compound	space group	case	method	remark	result
initially bare Nb(110), after adsorbing 6.5 O per nm²	-	reaction O(g) → O(surface), 0.92 nm² cell	rev-vdW-DF2//r²SCAN+rVV10	r2SCAN+rVV10 missed its lab check	mean reaction energy between zero coverage and this coverage -8.00 eV
the gas-phase silylation Sc(Me-amd)Cp2 + Si2H6 → Sc(SiH3)Cp2 + SiH3N(C(CH3)(NCH3))(CH3)	-	Me-amd: N,N'-dimethylacetamidinate	transition-state theory with Eckart tunneling on ωB97M-V//ωB97X-D3(BJ)	not checked against measurements; part of the path wasn't followed, so the barrier may be higher	decadic logarithm of the reaction rate constant in cm³ per molecule per second at 100 °C in the high-pressure limit -30.3; decadic logarithm of the reaction rate constant in cm³ per molecule per second at 200 °C in the high-pressure limit -27.5; decadic logarithm of the reaction rate constant in cm³ per molecule per second at 300 °C in the high-pressure limit -25.7; decadic logarithm of the reaction rate constant in cm³ per molecule per second at 400 °C in the high-pressure limit -24.3
one F atom on free-standing graphene with a six-atom hole (one ring) whose 6 rim atoms each carry one F	-	-	r²SCAN+rVV10	barely checked against measurements	Eb (most stable site, vs. free atom, positive when bound) 2.61 eV; adsorption energy referenced to ½ F2, at the deepest site -1.77 eV; deepest-site energy referenced to an adatom on the defect-free sheet -1.10 eV
MoF6 adsorbate on a tetragonal MoSi2(112) slab with Si termination and a pre-existing F adlayer of 7.3 atoms nm⁻²	-	periodic surface cell of 1.24 square nanometres	RPBE//rev-vdW-DF2	the same calculation in rev-vdW-DF2 missed its lab check on clean surfaces; the surface itself rearranges; the layer rearranges into a higher form than its reference, and a lower one may exist; may include a further rebuilding of the surface	adsorption energy ΔE_ads (exothermic negative) -0.07 eV
wurtzite gallium(III) nitride	P63mc	defect pair of a fluorine-on-nitrogen substitution and a beryllium-on-gallium substitution, charge +1, Cs symmetry, local vibrational mode: the 3rd highest of 5, in a phonon gap	r²SCAN	-	fraction of the mode's kinetic energy on an N atom 1.70 Å from the defect's Be (larger fraction of 2 such atoms) 0.28; mode kinetic energy fraction on the defect Be 0.24; KE(N)/KE(mode) for N at 1.70 Å from defect Be (lower ratio of 2 such atoms) 0.23; fractional contribution to the kinetic energy of the mode from one nitrogen atom located 1.71 Å from the defect beryllium 0.04; polar angle θ of the displacement relative to c (defect Be) 86 deg
disilicon dinitride oxide	-	N PKA, sinoite structure, c < b < a, PKA bonded to 3 Si, 200-atom supercell, 0 K, recoil along [-0.36 -1 0.1], 69° from the direction to a bonded neighbor, impact parameter 0.2 Å with the O atom 4.1 Å ahead, single trajectory, PKA energy 17.2 eV	r²SCAN	not checked against measurements	excess potential energy ΔE_pot over the pristine lattice at the trajectory's highest-energy snapshot 15.61 eV
HfF4 surface with (-111) orientation	-	reaction Hf(Me2amd)* + F* + H(Me2amd)(g) → Hf(Me2amd)2* + HF(g) (Me2amd = N,N'-dimethylacetamidinate) at a top Hf atom (originally bonded to 6 F), in-plane supercell area: 1.78 nm2	r²SCAN+rVV10	not checked against measurements	reaction energy ΔE for taking up the ligand -0.03 eV
Si2Cl6 on Si-terminated NbSi2(10-12) with a preadsorbed N(CH3)2 density of 3.3 × 10¹⁴ cm⁻²	-	periodic surface cell of 1.53 square nanometres	rev-vdW-DF2	this method missed its lab check on clean surfaces; an adsorbed state may be short-lived	adsorption energy ΔE_ads (exothermic negative) -0.60 eV; adsorption energy difference from the bare surface (positive if weaker) -0.08 eV